DFT results

Task: estimate the DFT-PBEsol result for GeSi2O6 [C2] (+1.2% uniaxial strain along [001]).
Answer: ΔE vs. the undeformed cell 0.389 meV/atom and uniaxial stress (tension positive) 1.070 GPa

Task: estimate the DFT-PBEsol result for sinoite (disilicon dinitride oxide) (+2.4% biaxial strain in the (001) plane) (remark: doubtful).
Answer: ΔE vs. the undeformed cell 14.78 meV/atom

Q: What does PET-OMAD-S (machine-learned potential) give for orthorhombic P₂TeO₈ [Pnnm] (+3% biaxial strain in the (001) plane)?
A: The ΔE vs. the undeformed cell is 4.551 meV/atom and the mean in-plane normal stress in the tension-positive convention is 1.655 GPa.

Task: estimate the DFT-PBE result for Pb2SiSe4 [P21/c] (+1% uniaxial strain along [001]).
Answer: ΔE vs. the undeformed cell 0.142 meV/atom and uniaxial stress (tension positive) 0.165 GPa

Q: What does MACE-MPA-0+D3(BJ) (machine-learned potential) give for cubic Cs₂SeBr₆ (cesium hexabromoselenate) [Fm-3m] (-2.4% uniaxial strain along [111])?
A: The ΔE vs. the undeformed cell is 1.333 meV/atom and the uniaxial stress (tension positive) is -0.518 GPa.

Q: What does PET-MAD-S 1.6 (machine-learned potential) give for AgAu2 [Cmcm] (-1% biaxial strain in the (001) plane)?
A: The ΔE vs. the undeformed cell is 1.081 meV/atom and the mean in-plane normal stress in the tension-positive convention is -0.994 GPa.

Q: What does PET-OMAD-S (machine-learned potential) give for monoclinic ordered Sn₀.₂₅Ge₀.₃₇₅Si₀.₃₇₅ [Pm] (+2.4% biaxial strain in the (001) plane)?
A: The ΔE vs. the undeformed cell is 10.81 meV/atom and the mean in-plane normal stress in the tension-positive convention is 2.879 GPa.

Task: estimate the DFT-PBE result for δ-molybdenum mononitride [P6₃mc] (+1% uniaxial strain along [0001]) (remark: doubtful).
Answer: ΔE vs. the undeformed cell 1.745 meV/atom

Q: What does PET-OMAD-S+D3(BJ) (machine-learned potential) give for alpha-TiNBr [Pmmn] (-1.5% biaxial strain in the (001) plane)?
A: The ΔE vs. the undeformed cell is 5.615 meV/atom and the mean in-plane normal stress in the tension-positive convention is -3.597 GPa.

Task: estimate the DFT-PBEsol result for rhombohedral ordered Hg₀.₅Zn₀.₅S₀.₅Se₀.₅ [R3m] (+2% uniaxial strain along [0001], other dimensions held).
Answer: ΔE vs. the undeformed cell 2.943 meV/atom and uniaxial stress (tension positive) 2.106 GPa

Q: What does MACE-MPA-0 (machine-learned potential) give for TiWRu2 [P4/mmm] (-3% biaxial strain in the (001) plane)?
A: The ΔE vs. the undeformed cell is 34.94 meV/atom and the mean in-plane normal stress in the tension-positive convention is -13.21 GPa.

Q: What does DFT (LDA) give for Ge2Bi2Te5 [R3m] (+1% biaxial strain in the (0001) plane)?
A: The ΔE vs. the undeformed cell is 1.537 meV/atom and the mean in-plane normal stress in the tension-positive convention is 0.797 GPa.

Q: What does DFT-PBEsol give for orthorhombic ordered Mg₀.₂₅Zn₀.₂₅Cd₀.₅O [Cmc2₁] (-1.2% biaxial strain in the (010) plane)?
A: The ΔE vs. the undeformed cell is 1.572 meV/atom and the mean in-plane normal stress in the tension-positive convention is -1.386 GPa.

Task: estimate the MACE-MPA-0 (machine-learned potential) result for tetragonal TaNb₂VO₁₀ [P-4] (-1.2% biaxial strain in the (001) plane) (remark: doubtful).
Answer: ΔE vs. the undeformed cell 1.931 meV/atom and mean in-plane normal stress in the tension-positive convention -1.500 GPa

Task: estimate the DFT-PBE result for monoclinic RuNiGeSi [Pm] (-3% biaxial strain in the (001) plane, other dimensions held).
Answer: ΔE vs. the undeformed cell 34.13 meV/atom and mean in-plane normal stress in the tension-positive convention -14.27 GPa

Q: What does PET-OMat-S (machine-learned potential) give for orthorhombic V₂GeO₄F₂ [Pnma] (-1% biaxial strain in the (100) plane)?
A: The ΔE vs. the undeformed cell is 1.127 meV/atom and the mean in-plane normal stress in the tension-positive convention is -1.462 GPa.

Q: What does DFT-PBE give for T′-neodymium cuprate [I4/mmm] (-3% biaxial strain in the (001) plane, other dimensions held) (remark: doubtful)?
A: The ΔE vs. the undeformed cell is 32.72 meV/atom.

Q: What does SevenNet-l3i5 (machine-learned potential) give for orthorhombic MnFe₂Pd₂Ni₇ [Pmm2] (+1.6% uniaxial strain along [010], other dimensions held)?
A: The ΔE vs. the undeformed cell is 2.241 meV/atom and the uniaxial stress (tension positive) is 3.742 GPa.

Q: What does Buckingham (force field) give for cubic TiO₂ (titanium dioxide) [Fd-3m] (-0.75% biaxial strain in the (110) plane)?
A: The ΔE vs. the undeformed cell is 0.616 meV/atom and the mean in-plane normal stress in the tension-positive convention is -0.507 GPa.

Task: estimate the DFT (LDA) result for tetragonal ordered GaP₀.₅As₀.₅ [P-4m2] (+0.75% shear strain between [110] and [001]).
Answer: ΔE vs. the undeformed cell 0.229 meV/atom and shear stress 0.463 GPa

Task: estimate the DFT-PBEsol result for monoclinic MnFe₂Ni₃ [P2/m] (-1.5% biaxial strain in the (001) plane) (remark: doubtful).
Answer: ΔE vs. the undeformed cell 6.843 meV/atom

Q: What does MACE-MPA-0 (machine-learned potential) give for Ba2YNbO6 [Fm-3m] (-3% uniaxial strain along [111])?
A: The ΔE vs. the undeformed cell is 7.374 meV/atom and the uniaxial stress (tension positive) is -5.124 GPa.

Task: estimate the CHGNet 0.3.0 (machine-learned potential) result for orthorhombic Ti₂Sn₃O₁₀ [Cmmm] (+4.5% shear strain between [001] and [010]).
Answer: ΔE vs. the undeformed cell 4.292 meV/atom and shear stress 2.625 GPa

Task: estimate the Stillinger-Weber (force field) result for tetragonal Cd₂HgS₃ [I-4m2] (+1% biaxial strain in the (001) plane).
Answer: ΔE vs. the undeformed cell 1.619 meV/atom and mean in-plane normal stress in the tension-positive convention 1.027 GPa

Task: estimate the PET-OMAD-S (machine-learned potential) result for monoclinic Ag₃Cu₃Sn₂ [Pm] (+3% biaxial strain in the (001) plane).
Answer: ΔE vs. the undeformed cell 11.51 meV/atom and mean in-plane normal stress in the tension-positive convention 3.617 GPa

Task: estimate the MACE-MPA-0 (machine-learned potential) result for rhombohedral CuAlTi₂O₆ [R3] (+2.4% biaxial strain in the (0001) plane, other dimensions held).
Answer: ΔE vs. the undeformed cell 17.41 meV/atom and mean in-plane normal stress in the tension-positive convention 10.88 GPa

Task: estimate the PET-OMat-S (machine-learned potential) result for rhombohedral LiAsF₆ (lithium hexafluoroarsenate) [R-3] (+3.38% shear strain between [11-20] and [1-100]).
Answer: ΔE vs. the undeformed cell 0.722 meV/atom and shear stress 0.542 GPa

Task: estimate the PET-MAD-S 1.6 (machine-learned potential) result for monoclinic ordered Ba₀.₅Ca₀.₅HfO₃ [Pm] (+2.25% uniaxial strain along [010], other dimensions held).
Answer: ΔE vs. the undeformed cell 6.068 meV/atom and uniaxial stress (tension positive) 6.012 GPa

Q: What does PET-OMat-S (machine-learned potential) give for monoclinic Co₂Ni₃Si₁₀ [C2/m] (+2% biaxial strain in the (001) plane)?
A: The ΔE vs. the undeformed cell is 5.588 meV/atom and the mean in-plane normal stress in the tension-positive convention is 3.541 GPa.

Task: estimate the DFT-PBEsol result for Zn6WTeN8 [Pm] (-1.2% uniaxial strain along [001]).
Answer: ΔE vs. the undeformed cell 1.070 meV/atom and uniaxial stress (tension positive) -2.146 GPa

Q: What does PET-OMAD-S (machine-learned potential) give for a sheet of MoS₂ (molybdenum disulphide) (+3% uniaxial strain along a shortest lattice vector)?
A: The ΔE vs. the undeformed cell is 8.857 meV/atom and the uniaxial stress (tension positive) is 3.302 N/m.

Q: What does DFT-PBEsol give for a sheet of WSSe (+0.75% biaxial strain in its plane)?
A: The ΔE vs. the undeformed cell is 1.542 meV/atom and the mean in-plane 2D stress (positive = tensile) is 1.229 N/m.